First-principles data

formula; space group; case; method; n_BSE(589 nm); measured
AlB₄N₅; No. 82; -; HSE06+BSE; 2.172; -
ZrSi₃O₈; No. 65; -; G0W0+BSE; 1.926; -
orthorhombic-I HfO2; Pbca; -; HSE06+BSE; 2.226; HfO2 (phase not stated): refractive index = 1.95 (infrared)
SnMg₂SiN₄; No. 121; at 4.5 GPa; HSE06+BSE; 2.289; -